| compound | symmetry | system | theory | remark | result |
|---|---|---|---|---|---|
| Ru(0001) with one fcc-bound H atom per top-layer Ru atom | - | C atom (in C8H23N2Si; bonded to 3 H and C; 3.9 Å above the adsorbate-free surface's top heavy atom; one of 2 alike) of reacted SiH2(NEt2)2 (turned into C8H23N2Si (with H from the slab, on Ru)), surface coverage 0.63 nm⁻² | r2SCAN+rVV10 | other products may be lower | C–H bond length 1.09 Å; C–C bond length 1.52 Å |
| Ga-Zn-O in the amorphous phase (Ga:Zn at. ratio 1:1) | - | H atom (neighbours Ga at 1.64 Å (which has 2 O), Zn at 1.72 Å (3 O); nearest O at 2.44 and 2.52 Å) at an O vacancy holding one H (charge -1; as H on metal; the missing O was bonded to 2 Ga and 1 Zn; nearest metals Ga at 1.2 Å, Ga at 1.8 Å, Zn at 2.1 Å, Ga at 3.4 Å and Ga at 3.7 Å) | HSE06 on r2SCAN geometries | such values missed their lab check, which had only other elements; a learned potential made the glass; metals trap two of the electrons | ²H QCC (C_Q) 0.080 MHz; electric field gradient asymmetry parameter 0.28 |
| bare wurtzite ZnO(10-10) | - | ordered monolayer of the carboxylic acid C5H10O2 (R-COOH → RCOO* + H*, R = butyl, H* on a surface anion), 2.98 molecules per nm², 1 per cell | rev-vdW-DF2 | - | tail gauche bond count 0 per cell; mean number of adsorbate–substrate bonds 2 per molecule; average length of the bonds between the molecule's oxygen and surface zinc 2.01 Å |
| wurtzite BeO | P6_3mc | W interstitial defect, most stable configuration on the diffusion path | DD-r2SCAN | a rival form or path lies close; not checked against measurements | V_rel (q = +2, E_F = VBM) 21.9 Å^3; defect relaxation volume in charge state +2 at E_F = E_CBM 38.2 Å^3 |
| SnS2 | P-3m1 | cleavage on the (0001) plane, 1T polytype, cut between atomic planes 3.03 Å apart, with S outermost on both sides | r2SCAN+rVV10 | - | energy per unit area to pull the two half-crystals rigidly apart by 1.05 Å 0.107 J/m²; energy per unit area to pull the two half-crystals rigidly apart by 1.4 Å 0.143 J/m²; energy per unit area to pull the two half-crystals rigidly apart by 1.9 Å 0.182 J/m²; energy per unit area to pull the two half-crystals rigidly apart by 2.6 Å 0.216 J/m²; energy per unit area to pull the two half-crystals rigidly apart by 3.6 Å 0.242 J/m²; ideal work of separation (rigid, fully separated) 0.280 J/m² |
| [Hf(C7H4O3)(OH)2(H2O)3] in water | - | distorted capped trigonal prismatic, singlet, ligand bound by 1 carboxyl O and 1 phenolic O; ligand, in any protonation state: salicylate | ωB97M-V/SMD//B3LYP-D4 with no outer waters | - | E(HOMO) -8.340 eV; orbital energy of the possibly diffuse LUMO 0.581 eV; Gibbs energy of solvation in a continuum solvent -248.3 kJ/mol; electric dipole moment 23.08 D |
| single Zr atom on freestanding 1T-SnS2 monolayer with two S vacancies at nearest sites on opposite faces | - | relaxed adsorption geometry | r2SCAN+rVV10 | - | Bader partial charge of zirconium 1.68 e; Hirshfeld spin moment of Zr 0.00 μ_B; total spin magnetic moment 0.0 μ_B; nearest-neighbour Zr–S distance 2.39 Å; nearest-neighbour Zr–Sn distance 2.83 Å |
| TaCl5 adsorbate on chlorinated P2_1/c HfO2(-111), 2.3 terminal and 6.9 bridging Cl nm⁻² | - | intact molecule, surface coverage 0.76 nm^-2 | r2SCAN+rVV10 | - | substrate deformation energy E_def,sub 0.08 eV; adsorbate distortion energy 0.32 eV; interaction energy of the deformed adsorbate and surface -1.08 eV; adsorption energy contribution from nonlocal vdW correlation -0.45 eV; ΔZPE_ads 0.01 eV; top harmonic vibrational wavenumber of the adsorbate 412 1/cm |
| the reaction Al(CH3)F2* → AlF2* + CH3* on Al-terminated Ni2Al3(10-11) | - | - | harmonic transition-state theory on r2SCAN+rVV10//rev-vdW-DF2 | the same calculation in rev-vdW-DF2 missed its lab check on barriers | 200 °C forward rate constant, log10(k/s⁻¹) 3.2; 300 °C forward rate constant, log10(k/s⁻¹) 4.9; 400 °C forward rate constant, log10(k/s⁻¹) 6.0; log10 of the site-normalized backward rate constant in s⁻¹ at unit coverages, 300 °C 8.3; log10 of the probability of reaction per surface impingement from the gas at 300 °C 0.0 |
| pristine rutile GeO2(110) after adsorption of 3.7 HF/nm² | - | lateral cell area of 1.07 nm² | rev-vdW-DF2//r2SCAN+rVV10 | sensitive to the slab's thickness | surface-modification-induced change in vacuum level relative to the electrostatic potential at the slab center -0.19 eV |
| product complex of the gas-phase ligand exchange Ni(tmeda)Cl2 + Al(CH3)3 → Ni(tmeda)(CH3)Cl + Al(CH3)2Cl | - | triplet; tmeda: tetramethylethylenediamine | PBE0-D3(BJ)//ωB97X-D3(BJ) (ωB97X-V for some structures) | not checked against measurements | enthalpy minus the summed enthalpies of the isolated reactants, all at 298 K -99.1 kJ/mol |
| free-standing (001) slab of monoclinic (P21/c) ZrO2 with 6 cation layers | - | 2 × 1 lateral supercell, no passivation, La_Zr ×1 and F_O ×1 per 54 Å² cell, dopants in the outermost cation plane | PBEsol on r2SCAN+rVV10 geometries | the same calculation in r2SCAN+rVV10 missed its lab check | E_seg(La) relative to mid-slab sites (negative if the segregated site is preferred) -1.612 eV per La |
| single adatom of Fe on a one-layer-thick MoSe2 sheet | - | - | transition-state theory on HSE06//r2SCAN+rVV10 with r2SCAN+rVV10's prefactor | the same calculation in r2SCAN+rVV10 missed its lab check on barriers; assumes that the spin changes freely along the path | adatom hop rate per path along the easy diffusion direction at 25 °C 3.5e+11 s⁻¹; adatom hop rate per path along the easy diffusion direction at 100 °C 7.6e+11 s⁻¹ |
| gaseous dmae | - | name: 2-dimethylaminoethoxyl radical | binary-encounter-Bethe (BEB) theory on G0W0 levels//ωB97X-D3(BJ) | not checked against measurements | electron-impact total ionization cross section (TICS) at 70 eV 15.6 Å²; electron-impact total ionization cross section (TICS) at 100 eV 15.3 Å²; electron-impact total ionization cross section (TICS) at 200 eV 12.4 Å²; electron-impact total ionization cross section (TICS) at 500 eV 7.35 Å²; electron-impact total ionization cross section (TICS) at 1000 eV 4.47 Å² |
| Mg-Zr co-doped h-BN-like Al0.75Sc0.25N (8.33% Mg, 8.33% Zr of cation sites), constrained to be planar | - | zero stress, one Al28Sc12Zr4Mg4N48 special quasirandom structure (SQS) | PBEsol | not checked against measurements | ΔE relative to wurtzite 19.8 meV per formula unit |
| acetic acid adsorbed on Si(111), with one F on each top Si atom | - | intact molecule, surface coverage 0.87 nm^-2 | r2SCAN+rVV10 | an idealized termination | net Bader charge of the adsorbate 0.05 e; adsorption-induced vacuum level shift -0.86 eV |
| Au | Fm-3m | In on Au's site at the coherent twin boundary on (111) | RPBE on rescaled r2SCAN geometries (VASP) | not checked against measurements | E_seg at the site nearest the fault plane, negative for binding -0.035 eV |
| H-terminated diamond(111) | - | neutral Al atom on C's site, 0.88 nm² slab cell | r2SCAN+rVV10 | this method missed its lab check | segregation energy from layer 8 to the surface layer, negative if favorable -3.31 eV; segregation energy from layer 8 to the first subsurface layer (negative if favourable) -1.61 eV; energy of the substituent in layer 3 relative to layer 8 (negative if favourable) -0.96 eV; 8th-to-4th-layer segregation energy (negative if favourable) -0.09 eV; ΔE_seg, L8 → L1 plus desorption of that site's H as ½ H2 (negative if favourable) -1.34 eV |
| Pb-substituted perovskite SrTiO3 (1 Pb on Sr sites per 8 formula units) | - | stress-free, space group R3, pseudocubic axes a ≤ b ≤ c | r2SCAN+rVV10 | not checked against measurements; omits the quantum motion that keeps real SrTiO3 non-polar; includes local shifts around the defects | average polar displacement of Ti along a 0.055 Å; average polar displacement of Ti along b 0.055 Å; average Ti polar off-centering along c 0.055 Å |
| Mo3Si | Pm-3n | vacancy-assisted Cr migration, on the Mo sublattice, in a pair with one Mo vacancy | RPBE on r2SCAN geometries | - | μ(Cr) in the lowest-energy state 0 μ_B |
| amorphous Si2N2O with surface densities of 1.7 NH2, 3.4 OH and 3.4 NH per nm² | - | Cl atom (bonded to Hf; one of 4 alike) of intact adsorbed HfCl4, surface coverage 0.85 nm⁻² | r2SCAN ΔSCF on r2SCAN+rVV10 geometries | not checked against measurements; one small patch, and a learned potential made the glass; the surface is metastable, as it has a lower form | ΔBE(Cl 2p3/2) vs. Cl bonded to Hf in HfCl4(g) -2.50 eV; initial-state term of ΔE_B(Cl 2p3/2) relative to Cl attached to Hf in HfCl4 gas -1.62 eV; Cl 2p3/2 BE shift due to final-state effects, referenced to Cl bound to Hf in HfCl4 vapor -0.88 eV |
| bare Cu(100) | - | ordered monolayer of the carboxylic acid C13H23F3O2 (R-COOH → RCOO* + ½ H2, R = 12,12,12-trifluorododecyl), 4.51 molecules per nm², 2 per cell | rev-vdW-DF2 | this kind of calculation missed its lab check | d_SAM (top uncoated-surface atom to top adsorbate atom, excl. H) 16.5 Å |
| zircon-type O4SiZr | - | O vacancy defect neighboring La on the Zr site, charge -1, atom: O with 1 Si at 1.61 Å, 1 Zr at 2.17 Å and 1 La at 2.36 Å, 2.4 Å from the defect | PBEsol ΔSCF on r2SCAN geometries | such values missed their lab check | E_B(O 1s) − E_B(O 1s, perfect crystal) -0.63 eV |
| single F atom on a pristine freestanding 1H-WSe2 monolayer | - | activated complex for permeation | RPBE-D3(0) on r2SCAN+rVV10 geometries | - | net magnetic moment 1 μ_B |